Computed values

ωB97M-V//PBE0-D3(BJ) run on gas-phase reaction InH2(OSiMe3) → InH2 + OSiMe3 (remark: not checked against measurements) finished: bond strength as the dissociation enthalpy at T = 298 K = 402.2 kJ/mol, Gibbs free energy change of the reaction at 298 K and 1 bar = 354 kJ/mol, Gibbs free energy change of the reaction at 500 K and 1 bar = 320 kJ/mol, Gibbs free energy change of the reaction at 700 K and 1 bar = 286 kJ/mol
PBE0-D3(BJ) run on the gas-phase reaction Hf(NMe2)3(OSiH3) → Hf(NMe2)3 + OSiH3 (remark: not checked against measurements) finished: bond strength as the dissociation enthalpy at T = 298 K = 567.3 kJ/mol, entropy of reaction at 298 K and 1 bar = 165 J/(mol K)